Simulation summary

4H-SiC [P63mc], B on Si's site next to C on Si's site, in its lowest form at each charge | HSE06 (remark: not checked against measurements) | lowest principal elastic dipole moment at charge 0 (positive sign: defect expands the lattice): -23.8 eV | second-largest principal component of the elastic dipole tensor for charge state 0 (positive if the defect expands the lattice): -22.5 eV | highest principal component of the elastic dipole tensor, P_max (charge state 0, positive for expansion of the host): -12.4 eV